Simulation summary

Task: estimate the r2SCAN+U+rVV10 result for chromium(III) oxide chloride (Pmmn).
Answer: exfoliation energy (E_exf) 15.2 meV Å⁻²

Q: What does r2SCAN+D4 give for h-ditungsten trinitride?
A: The exfoliation energy (E_exf) is 32.8 meV Å⁻², the monolayer ionization potential is 7.175 eV, the isolated-layer net areal moment density m/A is 0 μB per nm², the calculated bulk-to-monolayer band-gap widening is 0.00 eV and the vacuum level difference across the freestanding monolayer is 0.00 eV.

Task: estimate the r2SCAN+D4 result for TiTaSe (P4/nmm).
Answer: exfoliation energy (E_exf) 23.7 meV Å⁻² and exfoliation energy excluding the vdW contribution 8.32 meV Å⁻²

Task: estimate the r2SCAN+rVV10 result for InSiTe3 (P-31m).
Answer: exfoliation energy (E_exf) 16.9 meV Å⁻²

Q: What does r2SCAN+rVV10 give for NiAl2Se4 (P-3m1)?
A: The exfoliation energy (E_exf) is 15.4 meV Å⁻² and the exfoliation energy excluding the vdW contribution is 2.61 meV Å⁻².

Q: What does vdW-DF-cx give for AlGeTe (R-3m)?
A: The exfoliation energy (E_exf) is 17.5 meV Å⁻².

Task: estimate the vdW-DF3-opt2 result for 1T-tantalum carbosulfide (P-3m1).
Answer: exfoliation energy (E_exf) 25.54 meV Å⁻²

Q: What does r2SCAN+D4 give for 3R-NbS2 (R3m)?
A: The exfoliation energy (E_exf) is 17.9 meV Å⁻² and the exfoliation energy excluding the vdW contribution is 5.05 meV Å⁻².

Task: estimate the vdW-DF-cx result for stannous sulfide (Pnma).
Answer: exfoliation energy (E_exf) 37.2 meV Å⁻², monolayer ionization potential 4.65 eV, isolated-layer net areal moment density m/A 0 μB per nm², calculated minimum vertical gap of the isolated monolayer minus its band gap 0.05 eV and calculated bulk-to-monolayer band-gap widening 0.73 eV

Q: What does r2SCAN+rVV10 give for 1T-chromium diselenide?
A: The exfoliation energy (E_exf) is 29.6 meV Å⁻².

Q: What does r2SCAN+rVV10 give for LiScBr4 (P2/c)?
A: The exfoliation energy (E_exf) is 11.8 meV Å⁻².

Task: estimate the r2SCAN+rVV10 result for Nb3Se4S2 (C2/m).
Answer: exfoliation energy (E_exf) 24.94 meV Å⁻²